First-principles data

r2SCAN+rVV10 gives F4̄3m GaAs(100) deposited on I4̄2d ZnGeAs₂(100), coincidence cell 2 a min. cross-interface atomic distance of 2.40 Å.

r2SCAN+rVV10 with HSE06 band edges predicts that R-3c LaCuO3(11-20) on C2/c PrNbO4(010) (remark: this method failed a lab check: a barrier's change between two metals on one substrate; 4f levels left out) has a barrier height ΦBn of 3.57 eV and a barrier height ΦBp of 1.66 eV.